## amorphous indium gallium zinc oxide with an atomic ratio of In:Ga:Zn = 4:2:3, O atom (bonded to 1 Ga and 2 Zn; to 1 Ga and 3 Zn without the defect; 3.10 Å from the defect) at an O vacancy holding one H (charge +1; as H on metal; the missing O was bonded to 1 In, 1 Ga and 1 Zn; nearest metals Ga at 2.0 Å, Zn at 2.0 Å, In at 2.2 Å, In at 3.2 Å and In at 3.3 Å)
r2SCAN results
remark: such values missed their lab check; a learned potential made the glass; includes a lasting rearrangement of the glass
¹⁷O quadrupole coupling constant (C_Q): 4.57 MHz
electric field gradient asymmetry parameter: 0.63

## amorphous indium gallium zinc oxide with an atomic ratio of In:Ga:Zn = 2:1:1, O atom (bonded to 1 In, 1 Ga and 1 Zn at 1.84 to 2.06 Å), defect-free, quenched sample 7
HSE06 on r2SCAN geometries results
remark: such values missed their lab check; a learned potential made the glass
¹⁷O quadrupole coupling constant (C_Q): 6.35 MHz

## amorphous In2O3 (a-In2O3), O atom (bonded to 4 In at 2.05 to 2.29 Å), defect-free, quenched sample 3
r2SCAN results
remark: such values missed their lab check; a learned potential made the glass
¹⁷O quadrupole coupling constant (C_Q): -1.89 MHz
electric field gradient asymmetry parameter: 0.35

## amorphous indium gallium zinc oxide with an atomic ratio of In:Ga:Zn = 1:1:4, O atom (bonded to 1 Ga and 3 Zn; 3.36 Å from the defect) at interstitial H (charge -1; as H on metal; nearest metals Zn at 1.7 Å, Zn at 1.8 Å, Zn at 2.2 Å, Zn at 2.7 Å and Zn at 2.9 Å)
LAK on r2SCAN geometries results
remark: such values missed their lab check; a learned potential made the glass; usually not the lowest form at this charge
¹⁷O quadrupole coupling constant (C_Q): 2.57 MHz

## amorphous In-Ga oxide (In:Ga = 1:5), O atom (bonded to 1 In and 2 Ga; 3.10 Å from the defect) at an O vacancy holding one H (charge -1; as H on metal; the missing O was bonded to 1 In and 2 Ga; nearest metals Ga at 1.9 Å, In at 2.0 Å, Ga at 2.4 Å, Ga at 3.4 Å and Ga at 3.6 Å)
r2SCAN results
remark: such values missed their lab check; a learned potential made the glass; metals trap two of the electrons, and in HSE06 such forms are almost never as stable as charge +1
¹⁷O quadrupole coupling constant (C_Q): 4.89 MHz
electric field gradient asymmetry parameter: 0.78

## amorphous InGaZnO4 of low density (5.53 g/cm³), O atom (bonded to 1 In and 3 Zn; to 1 In, 1 Ga and 2 Zn without the defect; 3.99 Å from the defect) at interstitial H (charge -1; as a hydroxyl; nearest metals Ga at 2.4 Å, Zn at 2.5 Å, Ga at 2.7 Å, In at 2.9 Å and Zn at 3.0 Å)
HSE06 on r2SCAN geometries results
remark: such values missed their lab check; a learned potential made the glass; metals trap two of the electrons, and in HSE06 such forms are almost never as stable as charge +1; includes a lasting rearrangement of the glass
¹⁷O quadrupole coupling constant (C_Q): 3.93 MHz

## amorphous In-Ga-Zn oxide (In:Ga:Zn = 1:1:2), O atom (bonded to 2 In and 1 Ga; 3.12 Å from the defect) at an O vacancy (charge 0; the missing O was bonded to 2 Ga and 1 Zn; nearest metals Ga at 1.6 Å, Ga at 1.6 Å, Zn at 2.4 Å, Zn at 3.2 Å and Zn at 3.6 Å)
LAK on r2SCAN geometries results
remark: such values missed their lab check; a learned potential made the glass
¹⁷O quadrupole coupling constant (C_Q): 5.12 MHz

## amorphous indium gallium zinc oxide with an atomic ratio of In:Ga:Zn = 1:3:6, O atom (bonded to 2 Ga and 2 Zn at 1.85 to 2.16 Å), defect-free, quenched sample 4
HSE06 on r2SCAN geometries results
remark: such values missed their lab check; a learned potential made the glass; the sign means little, as η is near 1
¹⁷O quadrupole coupling constant (C_Q): -3.75 MHz

## amorphous Ga2O3 (a-Ga2O3), O atom (bonded to 3 Ga; 3.26 Å from the defect) at interstitial H (charge +1; as a hydroxyl; nearest metals Ga at 2.4 Å, Ga at 2.5 Å, Ga at 2.6 Å, Ga at 2.7 Å and Ga at 3.2 Å)
HSE06 on r2SCAN geometries results
remark: such values missed their lab check; a learned potential made the glass
¹⁷O quadrupole coupling constant (C_Q): 7.36 MHz

## Ga-Zn-O in the amorphous phase (Ga:Zn at. ratio 1:1), O atom (bonded to 1 Ga and 2 Zn; 2.49 Å from the defect) at an O vacancy holding one H (charge -1; as H on metal; the missing O was bonded to 2 Ga and 1 Zn; nearest metals Ga at 1.9 Å, Zn at 1.9 Å, Ga at 2.4 Å, Zn at 3.2 Å and Ga at 3.3 Å)
LAK on r2SCAN geometries results
remark: such values missed their lab check; a learned potential made the glass; metals trap two of the electrons, and in HSE06 such forms are almost never as stable as charge +1
¹⁷O quadrupole coupling constant (C_Q): -3.80 MHz

## amorphous indium gallium zinc oxide with an atomic ratio of In:Ga:Zn = 1:2:1, O atom (bonded to 3 Ga; 2.58 Å from the defect) at an O vacancy holding two H (charge +2; as one H on metal and a hydroxyl; the missing O was bonded to 2 In, 1 Ga and 1 Zn; nearest metals Zn at 2.0 Å, Ga at 2.1 Å, In at 2.5 Å, In at 2.9 Å and Ga at 3.2 Å)
HSE06 on r2SCAN geometries results
remark: such values missed their lab check; a learned potential made the glass
¹⁷O quadrupole coupling constant (C_Q): 5.55 MHz

## amorphous In-Ga oxide (In:Ga = 3:1), O atom (bonded to 4 In; to 3 In without the defect; 2.69 Å from the defect) at interstitial H (charge -1; as H on metal; nearest metals In at 1.8 Å, In at 2.1 Å, In at 3.1 Å, In at 3.5 Å and In at 3.7 Å)
HSE06 on r2SCAN geometries results
remark: such values missed their lab check; a learned potential made the glass; usually not the lowest form at this charge
¹⁷O quadrupole coupling constant (C_Q): 2.80 MHz

## amorphous indium gallium zinc oxide with an atomic ratio of In:Ga:Zn = 10:1:1, O atom (bonded to 2 Ga and 1 Zn; 2.84 Å from the defect) at an O vacancy holding two H (charge 0; as two H on metals; the missing O was bonded to 2 In, 1 Ga and 1 Zn; nearest metals Ga at 2.2 Å, Zn at 2.2 Å, In at 2.2 Å, In at 2.3 Å and In at 3.6 Å)
LAK on r2SCAN geometries results
remark: such values missed their lab check; a learned potential made the glass
¹⁷O quadrupole coupling constant (C_Q): 4.10 MHz

## amorphous indium gallium zinc oxide with an atomic ratio of In:Ga:Zn = 5:1:6, O atom (of a hydroxyl; neighbours Zn at 1.98 Å (which has 3 O), In at 2.21 Å (6 O), In at 2.23 Å (6 O); H at 1.015 Å; 1.01 Å from the defect) at an O vacancy holding two H (charge +2; as one H on metal and a hydroxyl; the missing O was bonded to 1 In, 1 Ga and 1 Zn; nearest metals Zn at 1.7 Å, Ga at 2.0 Å, In at 2.8 Å, Zn at 3.3 Å and Zn at 3.3 Å)
LAK on r2SCAN geometries results
remark: such values missed their lab check; a learned potential made the glass
¹⁷O quadrupole coupling constant (C_Q): -4.12 MHz
electric field gradient asymmetry parameter: 0.39

## In-Zn-O in the amorphous phase (In:Zn at. ratio 1:1), O atom (bonded to 3 In and 1 Zn; 3.03 Å from the defect) at an O vacancy holding one H (charge -1; as H on metal; the missing O was bonded to 3 In and 1 Zn; nearest metals In at 1.7 Å, In at 2.3 Å, In at 2.5 Å, In at 2.5 Å and Zn at 3.5 Å)
r2SCAN results
remark: such values missed their lab check; a learned potential made the glass; it may ionize in a larger cell; metals trap two of the electrons, and in HSE06 such forms are almost never as stable as charge +1
¹⁷O quadrupole coupling constant (C_Q): 4.10 MHz
electric field gradient asymmetry parameter: 0.70

## amorphous indium gallium zinc oxide with an atomic ratio of In:Ga:Zn = 4:1:1, O atom (bonded to 3 In and 1 Zn; 2.88 Å from the defect) at interstitial H (charge +1; as a hydroxyl; nearest metals Zn at 2.2 Å, Zn at 2.3 Å, In at 2.7 Å, In at 2.7 Å and In at 2.8 Å)
LAK on r2SCAN geometries results
remark: such values missed their lab check; a learned potential made the glass; includes a lasting rearrangement of the glass; the sign means little, as η is near 1
¹⁷O quadrupole coupling constant (C_Q): -2.00 MHz